Calculated properties

## *SiI$_3$ → *SiI$_2$ + *I on C54-TiSi$_2$(111) (Si-terminated)
rev-vdW-DF2 results
Si-I distance in the transition state (breaking bond): 3.22 Å
magnitude of the transition state's imaginary frequency (rigid slab): 31 cm-1
net Bader charge on the adsorbate in the transition state: -0.57 e
zero-point correction to the forward barrier: -0.01 eV

## iodine loss from adsorbed SiF$_3$I (SiF$_3$I* → SiF$_3$* + I*) on the Mo/Si-terminated (110) slab of tetragonal MoSi$_2$
rev-vdW-DF2 results
remark: DFT didn't follow the whole path
Si-I distance in the transition state (breaking bond): 2.56 Å
magnitude of the transition state's imaginary frequency (rigid slab): 67 cm-1
net Bader charge on the adsorbate in the transition state: -0.19 e
zero-point correction to the forward barrier: -0.02 eV